Simulation summary

Within r2SCAN, a 2D form of aluminum monoselenide (+1.5% uniaxial strain along the shortest lattice vector) is found to have a hole mass (harmonic mean over directions) of 0.735 m_e, an energy relative to the unstrained cell of 1.465 meV/atom and a uniaxial stress, positive in tension of 0.674 N/m.

Within PBE, trigonal Cd3 Hg1 Se6 Zn2 (space group P3m1) (remark: doubtful: the gap is so narrow that the bands may be inverted) is found to have a hole mass (harmonic mean over directions) of 0.158 m_e.

tetragonal Br4 Sn1 Sr1 (space group P4/nmm) was studied in rVV10, where its hole mass (harmonic mean over directions) equals 1.038 m_e.

In the lab, unstrained SiC (phase not stated) shows a hole mass of 1 m_e (mean value). trigonal silicon carbide (space group P3m1) (under uniaxial strain of +2% in the [0001] direction) was studied in RPBE, where its hole mass (harmonic mean over directions) equals 0.611 m_e.

Within PBEsol, Zr3Si3N8 (space group R3) is found to have a hole mass (harmonic mean over directions) of 1.492 m_e.

Measurements on GaP (F-43m) find a hole mass of 0.6 m_e (single value). zinc-blende gallium phosphide was studied in PBEsol, where its hole mass (harmonic mean over directions) equals 0.205 m_e.

Within PBEsol, Al5P4As (space group I-4) is found to have a hole mass (harmonic mean over directions) of 0.326 m_e.

Ga2Al4As3Sb3 (space group Cm) (+0.75% biaxial strain in the (100) plane) was studied in PBEsol (remark: doubtful), where its hole mass (harmonic mean over directions) equals 0.128 m_e.

SnGe3Se4 (space group Pm) was studied in LDA, where its hole mass (harmonic mean over directions) equals 0.353 m_e.

orthorhombic tin monoxide (space group Cmc21) (under 1 GPa) was studied in PBE+D3(BJ), where its hole mass (harmonic mean over directions) equals 0.917 m_e.

Within PBE+D3(BJ), matlockite-type BaFI (space group P4/nmm) (-0.75% uniaxial strain along [110]) (remark: doubtful) is found to have a hole mass (harmonic mean over directions) of 0.917 m_e.

trigonal Cd2 Se3 Te1 Zn2 (space group P3m1) was studied in PBEsol, where its hole mass (harmonic mean over directions) equals 0.191 m_e, its shear modulus (Hill average) equals 18.98 GPa, its Young's modulus (Hill average) equals 50.93 GPa, its elastic constant C11 equals 78.44 GPa and its elastic constant C12 equals 41.90 GPa.

A 2D form of Br1 N1 Sn2 (+1.6% in-plane uniaxial strain perpendicular to the shortest lattice vector, other dimensions fixed) was studied in PBE (remark: doubtful), where its hole mass (harmonic mean over directions) equals 0.311 m_e.

cubic Ca2 La1 Nb1 O6 (space group Fm-3m) was studied in PBE (remark: doubtful), where its hole mass (harmonic mean over directions) equals 3.567 m_e.

tetragonal Cs1 K1 Mg1 Se2 (space group P-4m2) was studied in PBEsol (remark: doubtful), where its hole mass (harmonic mean over directions) equals 1.359 m_e.

Within PBE+D3(BJ), monoclinic Hf2 S6 Zr1 (space group C2/m) (ε_biax = +1% in the (001) plane, all other strains zero) is found to have a hole mass (harmonic mean over directions) of 0.691 m_e, an energy relative to the unstrained cell of 2.096 meV/atom and a mean in-plane stress, positive in tension of 1.641 GPa.

Within GLLB-SC, tetragonal Mo1 O6 Te1 (space group P4/mbm) (remark: doubtful) is found to have a hole mass (harmonic mean over directions) of 1.964 m_e.

Within PBEsol, orthorhombic Cl2 Cu1 Na1 (space group Amm2) is found to have a hole mass (harmonic mean over directions) of 1.753 m_e.

monoclinic O4 Si1 Sn1 (space group C2) was studied in PBEsol (remark: doubtful), where its hole mass (harmonic mean over directions) equals 6.668 m_e.

trigonal Al2 As1 P1 (space group P3m1) (under +1.2% shear between [0001] and [1-100]) was studied in PBEsol+D3(BJ)-ATM, where its hole mass (harmonic mean over directions) equals 0.358 m_e, its energy relative to the unstrained cell equals 0.312 meV/atom and its shear stress equals 0.394 GPa.

orthorhombic Al1 Ga2 P2 Sb1 (space group Imm2) ((001) plane strained biaxially by -2.25%) was studied in PBEsol (remark: doubtful), where its hole mass (harmonic mean over directions) equals 0.191 m_e.

monoclinic Ge2 N4 Si1 (space group Cc) (ε_biax = +3% in the (100) plane, all other strains zero) was studied in LDA (remark: doubtful), where its hole mass (harmonic mean over directions) equals 1.404 m_e.

Within GLLB-SC, ZrTiO4 (space group P21/m) (at 3 GPa) (remark: doubtful: the cell's symmetry or starting geometry may have kept it from a lower structure) is found to have a hole mass (harmonic mean over directions) of 3.088 m_e.

rhombohedral Au1 C2 N2 Na1 (space group R-3) was studied in LAK (remark: doubtful), where its hole mass (harmonic mean over directions) equals 0.475 m_e.